First-principles data

## orthorhombic NbNiGe (Pnma), +2% biaxial strain in the (001) plane
PET-MAD-S 1.6 (machine-learned potential) results
volume per atom: 14.5 Å^3/atom

## trigonal TiCuB (P-3m1), -3% biaxial strain in the (0001) plane
PBEsol results
remark: doubtful: the average over energy may be far from the value at the Fermi level itself, and can even change the other way
electronic density of states near the Fermi level (within about 0.2 eV): 0.530 states/eV per atom